DFT results

When Au$_{3}$Ag$_{2}$BiIn$_{2}$ [Fmmm, #69] is calculated with DFT (PBEsol) (remark: doubtful: the cell and its end members may not have kept one structure), the energy of mixing ΔE$_{mix}$ (reference states: Au$_{3}$Ag$_{3}$In$_{2}$ and Au$_{3}$Bi$_{3}$In$_{2}$, both in space group Pmmm) is 34.08 meV per atom.